r2SCANh gives trigonal Mg7CdZn4O12 [P3m1] a formation energy of -2.3 eV per atom.
r²SCAN predicts that monoclinic Cu2HgGeTe3S [Cm] has a formation energy of -0.2 eV per atom.
r2SCAN+rVV10 predicts that RhPS [P213] has a formation energy of -0.9 eV per atom.
GGA-PBEsol gives DyPd2As2 [I4/mmm] a formation energy of -0.8 eV per atom.
rev-vdW-DF2 predicts that monoclinic PtGa8Ge3Br32 [C2/m] has a formation energy of -0.7 eV per atom.
r²SCAN predicts that rhombohedral Mn6SbO12 [R-3] has a formation energy of -1.9 eV per atom.
r²SCAN predicts that Ca2Au9Zn3 [C2/c] has a formation energy of -0.5 eV per atom.
r2SCAN+rVV10 predicts that rhombohedral CaBi2Se4 [R-3m] has a formation energy of -1.0 eV per atom.
r²SCAN predicts that Na3AuGe4 [Pmmn] has a formation energy of -0.2 eV per atom.
r²SCAN gives ErCuW2O8 [P-1] a formation energy of -2.5 eV per atom.
r2SCAN+rVV10 gives Er5Pt2Bi [I4/mcm] a formation energy of -1.1 eV per atom.
B3LYP gives triclinic Ba7MgW8O32 [P1] (ISPIN = 1) a formation energy of -2.9 eV per atom.
r²SCAN gives cubic TiV2O7 [Pa-3] a formation energy of -2.8 eV per atom.
r2SCAN+D4 gives monoclinic Ta3Te4S2 [C2/m] a formation energy of -0.6 eV per atom.
r²SCAN predicts that monoclinic CrFeSb4 [P2/m] has a formation energy of 0.0 eV per atom.
r²SCAN gives monoclinic rubidium dichromate (Rb2Cr2O7) [C2/c] a formation energy of -2.0 eV per atom.